Calculated properties

* MgCrF6 [R-3, No. 148]: GGA-PBEsol lowest optical phonon frequency at Γ (imaginary shown as negative) 79.41 cm^-1
* Bi2Sb2S3Se3 [R3m, No. 160]: rVV10 lowest optical phonon frequency at Γ (imaginary shown as negative) 18.19 cm^-1
* MgCu2Ga [P4/mmm, No. 123], applied [100]–[001] shear of +2.4%: GGA-PBEsol lowest optical phonon frequency at Γ (imaginary shown as negative) 85.16 cm^-1
* TaPt2SSe5 [P3m1, No. 156]: rVV10 lowest optical phonon frequency at Γ (imaginary shown as negative) 20.87 cm^-1
* Cd3ZnSeTe3 [R3m, No. 160], -2.25% equibiaxial strain in (10-10): GGA-PBEsol lowest optical phonon frequency at Γ (imaginary shown as negative) 20.61 cm^-1
* AlB2-type CrB2, +0.75% equibiaxial strain in (11-20): GGA-PBEsol lowest optical phonon frequency at Γ (imaginary shown as negative) 414.3 cm^-1
* Zr4NiCu [I422, No. 97]: GGA-PBEsol lowest optical phonon frequency at Γ (imaginary shown as negative) 111.2 cm^-1
* ZrCo3Al2 [P4/mmm, No. 123]: SevenNet-0 (machine-learned potential) lowest optical phonon frequency at Γ (imaginary shown as negative) 94.43 cm^-1
* AuAl [P2_13, No. 198]: EAM (force field) lowest optical phonon frequency at Γ (imaginary shown as negative) 28.15 cm^-1
* RbMgBi [P4/nmm, No. 129], -2.25% biaxial strain in (110), no Poisson relaxation: HSE lowest optical phonon frequency at Γ (imaginary shown as negative) 53.19 cm^-1
* LiCuAl2Se4 [I-42m]: HSE lowest optical phonon frequency at Γ (imaginary shown as negative) 79.54 cm^-1
* Rb2Li2CaZnSe4 [C222, No. 21], applied [010]–[001] shear of +3.38%: GGA-PBEsol lowest optical phonon frequency at Γ (imaginary shown as negative) 44.29 cm^-1, average high-frequency dielectric constant 4.534, zero-frequency electronic refractive index (directional average) 2.129
* Fe4Al3 [I4/mmm, No. 139], under uniaxial strain of +4.5% in the [001] direction, other dimensions fixed: GGA-PBEsol lowest optical phonon frequency at Γ (imaginary shown as negative) 112.5 cm^-1
* B35 FeGe, -3.6% [1-100] uniaxial strain: HSEsol lowest optical phonon frequency at Γ (imaginary shown as negative) 101.9 cm^-1
* Mg2Y3Sc [P4/mmm], +1.5% uniaxial strain along [100]: r²SCAN lowest optical phonon frequency at Γ (imaginary shown as negative) 78.17 cm^-1
* MgCdSe2 [P4/mmm]: rev-vdW-DF2 lowest optical phonon frequency at Γ (imaginary shown as negative) 50.44 cm^-1
* WRuPtPd [Pmmm]: PET-MAD-S 1.6 (machine-learned potential) lowest optical phonon frequency at Γ (imaginary shown as negative) 86.10 cm^-1
* SnSi6C7 [R3m]: PET-OMAD-S (machine-learned potential) lowest optical phonon frequency at Γ (imaginary shown as negative) 78.72 cm^-1, orientation-averaged phonon thermal conductivity at 300 K 146.8 W/(m·K), 300 K lattice thermal conductivity (LTC) transverse to the c axis 191.1 W/(m·K), lattice thermal conductivity κL along c at 300 K 58.19 W/(m·K), mean phonon thermal conductivity κph at 300 K, excluding phonon-isotope scattering 181.4 W/(m·K)
* Ag2Si [R-3m, No. 166]: MACE-MPA-0 (machine-learned potential) lowest optical phonon frequency at Γ (imaginary shown as negative) 36.41 cm^-1
* L12 Pd3Ag, -2.25% equibiaxial strain in (001): r²SCAN lowest optical phonon frequency at Γ (imaginary shown as negative) 133.1 cm^-1
* AgNaSn2Br6 [R3, No. 146]: SevenNet-0 (machine-learned potential) lowest optical phonon frequency at Γ (imaginary shown as negative) 10.41 cm^-1
* ZrTi2InB [P4/mmm]: HISS lowest optical phonon frequency at Γ (imaginary shown as negative) 122.9 cm^-1
* Ru7Al [Fm-3m]: HSE lowest optical phonon frequency at Γ (imaginary shown as negative) -120.5 cm^-1
* GaAlB2P4 [Amm2, No. 38], using the GaAlB2As4 cell parameters: HSE lowest optical phonon frequency at Γ (imaginary shown as negative) 120.4 cm^-1
* YNiB2 [Amm2, No. 38], at 2 GPa: HSE lowest optical phonon frequency at Γ (imaginary shown as negative) 146.8 cm^-1
* LaGaAl [C2/m, No. 12]: GGA-PBEsol lowest optical phonon frequency at Γ (imaginary shown as negative) 76.31 cm^-1, e-ph coupling constant 0.411, electronic mean free path at T = 300 K 4.543 nm
* KMg2Cd2P3 [R-3m, No. 166]: r²SCAN lowest optical phonon frequency at Γ (imaginary shown as negative) 53.19 cm^-1
* CuInAl3GaO8 [R3m, No. 160]: HSE lowest optical phonon frequency at Γ (imaginary shown as negative) 109.4 cm^-1
* Li2HgSnSeTe3 [Cm], +0.8% uniaxial strain along [010]: HSE lowest optical phonon frequency at Γ (imaginary shown as negative) 34.70 cm^-1
* LaIrPoO6 [P312, No. 149]: PET-MAD-S 1.6 (machine-learned potential) lowest optical phonon frequency at Γ (imaginary shown as negative) -99.82 cm^-1
* ordered Sn0.375Ge0.625 [R3m, No. 160]: r²SCAN (remark: metallic, and in good metals electrons carry most of the heat; the lattice part leaves out scattering by electrons, so may be too high) lowest optical phonon frequency at Γ (imaginary shown as negative) 34.25 cm^-1, orientation-averaged phonon thermal conductivity at 300 K 12.42 W/(m·K), 300 K lattice thermal conductivity (LTC) transverse to the c axis 14.46 W/(m·K), lattice thermal conductivity κL along c at 300 K 8.336 W/(m·K), mean phonon thermal conductivity κph at 300 K, excluding phonon-isotope scattering 13.35 W/(m·K)
* SiSSe [Ima2, No. 46], -1% equibiaxial strain in (010): r²SCAN+D3(BJ) lowest optical phonon frequency at Γ (imaginary shown as negative) 65.48 cm^-1